{"compound": "m-HfO2(010) with TiN(001) top and bottom electrodes", "system": "N vacancy (4.2 Å into the electrode from the electrode's outer plane; nearest its centre are Ti at 2.2 Å, Ti at 2.2 Å and Ti at 2.2 Å) in a stack", "method": "PBEsol on r²SCAN geometries", "remark": "atoms' shifts narrowly missed their lab check; one small model of the interface; the stack has a lower, rebuilt form", "defect-induced Ti 2p core-level binding energy shift (initial-state approximation, mean of 5 atoms at 2.2 Å from the defect centre, lower-valued of 2 groups there) [eV]": -0.29, "initial-state contribution to the defect-induced Ti 2p binding-energy shift ΔE_B of an individual atom 2.2 Å from the defect center (algebraically higher of 2 distinct shifts at that distance) [eV]": -0.25, "initial-state ΔBE(N 1s) due to the defect (avg. of 2 atoms, 2.9 Å from defect center) [eV]": 0.07, "initial-state ΔBE(N 1s) due to the defect (avg. of 8 atoms, 3.0 Å from defect center) [eV]": 0.05, "initial-state shift in the 1s binding energy of one nitrogen atom caused by the defect centered 3.1 Å away [eV]": 0.00}
{"compound": "stack of ZrO2 (monoclinic, (010) orientation) between TiN(001) electrodes with its oxygen content raised by 5.5 atoms/nm²", "system": "interstitial O (2.5 Å into the monoclinic ZrO2(010) from the electrode's outer plane; nearest its centre are O at 0.0 Å, Ti at 1.7 Å and Zr at 2.3 Å) in a stack", "method": "PBEsol on r²SCAN geometries", "remark": "atoms' shifts narrowly missed their lab check; one small model of the interface; includes a wider rearrangement of the stack; atoms move off their sites", "initial-state shift in the 2p binding energy of one titanium atom caused by the defect centered 3.2 Å away [eV]": 0.03, "initial-state shift in the 1s binding energy of one oxygen atom caused by the defect centered 3.3 Å away [eV]": -0.08, "initial-state shift in the 3d binding energy of one zirconium atom caused by the defect centered 3.5 Å away [eV]": -0.15, "initial-state shift in the 1s binding energy of one nitrogen atom caused by the defect centered 3.6 Å away [eV]": -0.46}
{"compound": "TiN(111)/Hf0.5Zr0.5O2 (orthorhombic)/TiN(111) + 5.6 O/nm²", "system": "La on Ti's site (0.3 Å outside the electrode's outer plane that the polarization points towards; nearest its centre are La at 0.0 Å, N at 2.4 Å and O at 2.4 Å) in a stack", "method": "PBEsol on r²SCAN geometries", "remark": "atoms' shifts narrowly missed their lab check; one small model of the interface; the oxide has a head-to-head domain wall", "defect-induced Ti 2p XPS binding energy shift in the initial-state approximation for the one atom of the highest-valued of 4 types located 3.2 Å from the center of the defect [eV]": 0.20}